{"compound": "SrCaSc₂P₂O₂", "space_group": "Pm, No. 6", "method": "PBEsol0+SOC", "calculated band gap [eV]": 2.9}
{"compound": "Au₂ZnAsS₄", "space_group": "I4̄2m, No. 121", "method": "r2SCAN", "calculated band gap [eV]": 0.0}
{"compound": "WO3", "space_group": "P4/nmm", "system": "+4.5% shear strain between [001] and [110]", "method": "r2SCAN0", "calculated band gap [eV]": 2.8, "measured": "unstrained WO3 (P21/c): band gap 2.6 eV (bulk)"}
{"compound": "Ba2Al3Sn", "space_group": "Pmm2", "system": "on the lattice of Ba2Ga3Sn", "method": "HSE06", "calculated band gap [eV]": 0.0}
{"compound": "intermetallic Ba₂Zn₃", "space_group": "C2/m, No. 12", "method": "optPBE-vdW", "calculated band gap [eV]": 0.0}
{"compound": "VRh2Ni", "space_group": "P4/mmm", "method": "LDA+SOC", "calculated band gap [eV]": 0.0}
{"compound": "intermetallic Ca₂Ga₃Zn", "space_group": "Cm, No. 8", "method": "HSE06", "calculated band gap [eV]": 0.0}
{"compound": "InAl5As3P3", "space_group": "P3m1", "system": "-2% biaxial strain in the (0001) plane", "method": "HSE06", "calculated band gap [eV]": 1.0}
{"compound": "strontium hexafluoroplumbate", "space_group": "Fm3̄m, No. 225", "system": "using the SrThF₆ cell parameters", "method": "HSE06", "calculated band gap [eV]": 5.6}
{"compound": "intermetallic LuY₄", "space_group": "I4/m, No. 87", "method": "rev-vdW-DF2", "calculated band gap [eV]": 0.0}
{"compound": "calcium phosphide (CaP₄)", "space_group": "P2₁/c, No. 14", "method": "SCAN0", "calculated band gap [eV]": 1.9}
{"compound": "cesium gallium bromide (Cs₄GaBr₅)", "space_group": "I4, No. 79", "method": "r2SCAN", "calculated band gap [eV]": 4.1}
{"compound": "rubidium niobium telluride (RbNbTe₂)", "space_group": "P6̄m2, No. 187", "method": "HSE06", "calculated band gap [eV]": 0.8}
{"compound": "BeLiVO4", "space_group": "I-4", "system": "+0.75% biaxial strain in the (100) plane", "method": "HSE06", "calculated band gap [eV]": 5.3}
{"compound": "BaSr5Si2O10", "space_group": "Fmm2", "system": "-2.4% biaxial strain in the (001) plane", "method": "HSE06", "calculated band gap [eV]": 5.3}
{"compound": "CuAu-type copper indium diselenide", "method": "r2SCAN+D3(BJ)-ATM", "remark": "doubtful: so small a gap may close between the k-points", "calculated band gap [eV]": 0.0, "measured": "CuInSe2 (chalcopyrite, I-42d): band gap 1.04 eV (300 K)"}
{"compound": "ordered MgSe₀.₅Te₀.₅", "space_group": "P3m1, No. 156", "system": "(0001) in-plane biaxial strain of -0.5%", "method": "LDA", "calculated band gap [eV]": 1.7}
{"compound": "rubidium cadmium chloride", "space_group": "P6₃/mmc, No. 194", "system": "(101̄0) in-plane biaxial strain of +0.75%", "method": "HSE06", "calculated band gap [eV]": 4.9}
{"compound": "MgHg₃S₂Se₂", "space_group": "Fmm2, No. 42", "method": "HSE06", "calculated band gap [eV]": 1.0}
{"compound": "cadmium beryllium zinc sulfide (CdBeZn₂S₄)", "space_group": "R3m, No. 160", "method": "HSE06", "calculated band gap [eV]": 2.9}
{"compound": "cesium thallium vanadium selenide (Cs₂TlVSe₄)", "space_group": "I4̄2m, No. 121", "system": "at p = 2 GPa", "method": "PBEsol+DMFT", "calculated band gap [eV]": 1.2}
{"compound": "intermetallic TiTa₂W", "space_group": "P4/mmm, No. 123", "method": "HSE06", "calculated band gap [eV]": 0.0}
{"compound": "AlCu", "space_group": "Cmcm", "method": "mBEEF", "calculated band gap [eV]": 0.0, "measured": "AlCu (body-centered orthorhombic): band gap 0 eV (metallic, no gap)"}
{"compound": "magnesium sulphide", "space_group": "R3m, No. 160", "method": "HSE06", "calculated band gap [eV]": 4.5}